Computed values

Si(SiH3)(OH)2-SiH3 + HO2⁻ reaction in water (Si–Si bond oxidation, silicon cluster model), no further explicit waters, etchant at 1 mol/L, an alternative to the lowest path found, multistep oxidation | ωB97M-V/SMD//B3LYP-D4 (remark: this method missed its lab check; with so few waters the barrier may be far off) | effective activation Gibbs energy at 25 °C (maximum rise above the lowest preceding minimum, reactants included) 40.3 kJ/mol
amorphous Ga-Zn mixed oxide with a molar Ga-to-Zn ratio of 1:5, O atom (bonded to 4 Zn; 2.80 Å from the defect) at an O vacancy (charge +2; the missing O was bonded to 1 Ga and 2 Zn; nearest metals Zn at 1.8 Å, Zn at 1.8 Å, Ga at 2.9 Å, Zn at 3.1 Å and Zn at 3.5 Å) | r²SCAN (remark: not checked against measurements; a learned potential made the glass; without the cell's charged background, about 0.2 eV higher per unit of positive charge; with the core hole its sign may differ) | ΔEB(O 1s, initial state) with respect to the pristine-film O average 0.27 eV | change in the atom's initial-state O 1s binding energy on introducing the defect 0.51 eV
clean monoclinic ZrO2(001), ordered monolayer of the thiol C6H6S (R-SH → RS* + H*, R = phenyl, H* on a surface anion) | BEEF-vdW on rev-vdW-DF2 geometries (remark: not checked against measurements; the surface may rebuild to a lower form; a small difference, which magnifies errors) | incremental reaction energy per added molecule (2.48 → 3.73 nm⁻², negative if exothermic) -0.4 eV
Si₂Ge≡Si• centre near the interface of SiO2 on Si0.5Ge0.5(001) pseudomorphically strained to Si, 0.8 Å into the Si0.5Ge0.5 from interface 2, total charge 0, reaction: Si-H + HF → Si-F + H2 | HSE06 (remark: one path at one site in one model; the reactants have a lower arrangement; not checked against measurements) | E_rel of the initial state (ref. charge-neutral passivated site alone and free HF) 0.16 eV
gas-phase ligand exchange via proton transfer NbF5 + CH3C(O)OH → Nb(CH3C(O)O)F4 + HF | PW6B95-D3(BJ)//ωB97X-D3(BJ) (remark: the same calculation in ωB97M-V missed its lab check on transition metals' reaction enthalpies) | enthalpy change of the reaction at 298 K -4.6 kJ/mol
ZnTe (F-43m) at a substitutional N doping level of 5.6×10²⁰ cm⁻³ (Te-site dopant fraction x = 3.12%), ordered neutral dopants, r2SCAN+rVV10 lattice parameters of the pristine host, spin-orbit coupling neglected | TASK on r2SCAN geometries (remark: the same calculation in HSE06 missed its lab check) | shift of the absorption onset to higher energy on adding as many holes to the rigid bands of the undoped host 0.281 eV | plasma effective mass of holes (undoped host, rigid bands, same carrier density) 0.518 m_0 | unscreened plasma energy of the undoped host in the rigid-band approximation at the same hole concentration 1.22 eV
HfOF2 in amorphous form, reaction HfH2* + 2 F* → Hf vacancy + HfH2F2(g) at a top Hf atom (originally bonded to 6 F), 1.39 nm² surface cell | HSE06-D3(BJ)//r2SCAN+rVV10 (remark: not checked against measurements; one site of one small amorphous model) | energy required for desorption of the etch product 2.83 eV
diamond (C), beryllium–vacancy pair, net magnetization 2 μB (q = -2), 1 μB (q = -3) | DD-r2SCAN (remark: an unsure charge correction; such values missed their lab check) | emission bandwidth at 0 K for electron capture by a center of charge -2 0.24 eV | PL band width W(0 K) for hole capture by the -3 state 0.22 eV
scission of surface-bound Zn(C2H5)Cl into surface-bound ZnCl and C2H5 on Ir(111) | rev-vdW-DF2 (remark: this method puts whole depositions too far uphill; a bond is so stretched that an adsorbate may be little more than its pieces) | ΔrE for separately adsorbed species -0.64 eV
clean In0.5Ga0.5As(110) slab, surface Ga atom (bonded to 3 As, and to S of the adsorbate; 0.6 Å below the adsorbate-free surface's top heavy atom) beside intact adsorbed H2S, coverage 0.69 × 10¹⁴ cm⁻² | PBEsol ΔSCF on r2SCAN+rVV10 geometries (remark: its lab check passed, but had no case like this; the alloy is an ordered stand-in; its calibration, in a metal, may not carry over) | binding energy Eb of the gallium 2p3/2 level with respect to the vacuum level of the surface without adsorbates (calibrated to one measured line) 1121.71 eV
Cu interstitial near the amorphous Al2O3/amorphous InGaZn4O7 interface, 1.8 Å into the amorphous Al2O3 from interface 1, bonded to 4 O at charge +3, bonded to 4 O at charge +1, Fermi level at the VBM of amorphous InGaZn4O7, against fcc Cu | HSE06 (remark: one site in one model; a hybrid's energy for a metal is a doubtful reference; not checked against measurements) | formation energy of the defect with charge q = +1 -1.21 eV
SiMe3Cl adsorbed on fluorinated anatase TiO2(001), with 4.7 terminal F per nm², 0.78 intact molecules per nm² | ωB97M-V//r2SCAN+rVV10 (remark: not checked against measurements; the real surface's reconstruction is left out; at best metastable, as a reacted form is lower in r2SCAN+rVV10) | electronic adsorption energy ΔE_ads, exothermic negative -0.54 eV
the aqueous cleavage of the Si-O bond of Si(OH)F2-OSiH3 (a cluster model of SiO2) by HF, 4 further explicit waters, etchant at 1 mol/L, associative path | ωB97M-V/SMD//B3LYP-D4 (remark: this method missed its lab check) | electronic energy ΔE of the prereaction complex referenced to the free reactants -35.8 kJ/mol | Eel(TS1) − Eel(separated reactants) for Si–F bond formation with H transfer -28.4 kJ/mol | Eel(adduct intermediate) − Eel(separated reactants) -68.4 kJ/mol | ΔE(TS2, Si–O cleavage + H transfer) vs. separated reactants -25.9 kJ/mol | relative electronic energy of the product complex (separated reactants set to zero) -55.0 kJ/mol
α-cristobalite SiO2(101) with 4.9 F per nm², C atom (bonded to 3 H and N; C-N 1.45 Å; one of 3 alike) of intact adsorbed Hf(NEtMe)4, coverage 0.61 per nm² | HSE06 ΔSCF on r2SCAN+rVV10 geometries (remark: its lab check passed, but had no case like this) | binding energy Eb of the carbon 1s level with respect to the vacuum level of the surface without adsorbates (calibrated to one measured line) 291.21 eV
interstitial O2 molecule in amorphous In-Ga-Zn oxide (In:Ga:Zn = 2:1:2), at a void-edge site hosting molecular O2 (S = 1) at q = 0, neither O coordinated to a metal, EF = EC, O2 gas reference | r²SCAN (remark: a learned potential made the glass; not checked against measurements, and a related check on crystals missed; without dispersion; one site in one model) | formation energy at charge -1 0.70 eV | formation energy at charge -2 -0.06 eV
SiH2I2 on Si-terminated tetragonal WSi2(112) at an initial Si adatom coverage of 14.5 × 10¹⁴ cm⁻², surface cell area 1.24 nm² | rev-vdW-DF2 (remark: this method missed its lab check on clean surfaces; the surface itself rearranges; the layer rearranges into a lower form than its reference; an adsorbed state may be short-lived; the search may have missed a lower arrangement of the layer) | adsorbate binding energy (negative = attractive) -0.83 eV | E_ads − E_ads(clean surface), positive if weaker -0.20 eV
monoclinic HfO2 in P21/c, #14, substitutional silicon on the hafnium site adjacent to substitutional zirconium on the hafnium site, charge -1, spin 1/2, about C1 symmetry, nucleus: O with 1 Si at 1.67 Å and 2 Hf at 2.11 to 2.19 Å, 1.67 Å from the atom with the most spin | HSE06 | l = 1 component of the spin population in the atom's PAW sphere 0.036 electrons
GaAs in F-43m, #216, ordered alloy with nitrogen at a site fraction x = 1/8 on the arsenic sublattice, electrically neutral F-43m cell of Ga8As7N, tensile test along [111], fully relaxed apart from the imposed strain | PBEsol (remark: not checked against measurements; the structure may change to another form before the highest stress; earlier instabilities weren't tested; the guest probably rearranges at a first, lower peak) | ideal tensile strength (a later, higher peak of the true stress) 10.4 GPa
Ta in Im-3m, #229, N_i at the pure screw dislocation, b = (1/2)⟨111⟩,, b = 1/2⟨111⟩, ξ ∥ ⟨111⟩, defect repeated periodically every 8.5 Å along the line | PBEsol | dNN(N) at the dislocation core 2.06 angstrom | net charge of N at the dislocation core from Löwdin population analysis -0.58 e | distance of the lowest-energy site from the dislocation core centre 3.8 angstrom | Voronoi excess volume of its most favourable core site before segregation 1.2 %
aqueous conversion of [Sr(C4H4O6)(OH)(H2O)5]⁻ (distorted pentagonal bipyramidal, singlet, ligand bound by 1 carboxyl O, protonated at alcohol O ×2) to [Sr(C4H4O6)(OH)(H2O)4]⁻ (capped octahedral, singlet, ligand bound by 2 carboxyl O, protonated at alcohol O ×2), balanced by liquid water; ligand, in any protonation state: L-tartrate | PBE0-D3(BJ)/SMD//B3LYP-D4 with no outer waters (remark: not checked against measurements) | standard Gibbs energy change (ΔG°, 25 °C) 7.9 kJ/mol
AlH(CH3)* on Al/Sc-terminated Al3Sc(111) bearing 2.5 pre-adsorbed N,N′-dimethylacetamidinate (Me-amd) ligands per nm², 2.03 nm² cell, Me-amd: N,N'-dimethylacetamidinate | RPBE//rev-vdW-DF2 (remark: the same calculation in rev-vdW-DF2 missed its lab check on clean surfaces; an adsorbed state may be short-lived; the clean surface's cell may differ in width) | E_ads − E_ads(clean surface), positive if weaker 0.50 eV
gaseous SnMe3Ph, name: trimethyl(phenyl)tin | binary-encounter-Bethe (BEB) theory on Hartree-Fock orbitals with an ωB97M-V threshold (remark: this method missed its lab check) | maximum of the total ionization cross section σ_ion(E) for electron collisions 25.2 Å²
a bilayer of BiTeBr (Te-Bi-Br from the bottom) with its upper layer shifted 5/6 of the cell's long diagonal from AbC CbA stacking, sites lettered from the bottom, anions in capitals, AbC AcB is at 1/3 | r2SCAN+rVV10 (remark: not checked against measurements) | energy difference relative to the AbC AcB stacking configuration 53.33 meV per unit cell | spacing of the atomic planes bounding the van der Waals gap 3.639 angstrom | potential step (top vacuum minus bottom vacuum) -1574.5 mV
the aqueous cleavage of the Ti-O bond of TiF3-OSi(OH)3 (a cluster model of a silicate of Ti) by HCl, 3 further explicit waters, etchant at 1 mol/L, its parts already together, a path on which the metal first binds the new group | LC-ωPBE-D3(BJ)/SMD//B3LYP-D4 (remark: this method missed its lab check; includes the metal's uptake of water; the metal may hold too few waters; forms with a further bridge, which can be much lower, were left out) | Gibbs energy change ΔG for forming the prereaction complex from the separated reactants at 25 °C -26.0 kJ/mol | Gibbs free energy change at 25 °C from the separated reactants to transition state 1 (Ti-Cl bond-forming step) 8.5 kJ/mol | Gibbs free energy of the first intermediate (bond intact, new non-water ligand on the metal) relative to the separated reactants at 25 °C -22.6 kJ/mol | relative Gibbs energy of TS2 (hydrogen transfer, 25 °C, separated reactants as zero) -17.7 kJ/mol | Gibbs free energy change at 25 °C from the separated reactants to the second intermediate, with the bond intact and a new non-water ligand on the metal center -21.2 kJ/mol | free energy of the product complex with respect to the isolated reactants at 25 °C -21.8 kJ/mol